Calculated properties

With revTPSS, we obtain for Sc<sub>3</sub>In<sub>2</sub>AlN<sub>6</sub> (No. 8) (remark: doubtful: it includes the strain energy of another functional's geometry) an E<sub>form</sub> of -1.06 eV atom⁻¹. With LDA, we obtain for Pb<sub>3</sub>Si<sub>2</sub>C<sub>3</sub> (No. 156) an E<sub>form</sub> of 0.53 eV atom⁻¹. Calculations on WMoSe<sub>2</sub>Te<sub>2</sub> (No. 187) (uniaxial [1-100] strain of +2.25%) with PBE+rVV10L (remark: doubtful) yield a hole conductivity effective mass (directional harmonic mean) of 0.794 m0. With PET-OMAD-S (machine-learned potential), we obtain for GeSiN2O (Cc) (+3% biaxial strain in the (010) plane, other dimensions held) an E<sub>strain</sub> of 20.42 meV atom⁻¹ and an average in-plane stress (tensile positive) of 8.291 GPa. Calculations on SnSi<sub>6</sub>Ge<sub>7</sub> (No. 146) with PBE0@PBE yield a calculated smallest direct gap of 2.641 eV. With PBEsol, we obtain for Pd<sub>3</sub>Ru (No. 221) an average volume per atom of 14.2 Å^3/atom. Calculations on ErNbO4 (I-4m2) with MACE-MPA-0 (machine-learned potential) (remark: without LO-TO splitting) yield a highest phonon wavenumber at q = 0 (without LO–TO splitting) of 643 cm⁻¹. Calculations on NaBiTi<sub>2</sub>O<sub>6</sub> (No. 99) (biaxial ε<sub>∥</sub> = +1.5%, (001) plane) with LDA (remark: doubtful) yield a hole conductivity effective mass (directional harmonic mean) of 1.558 m0.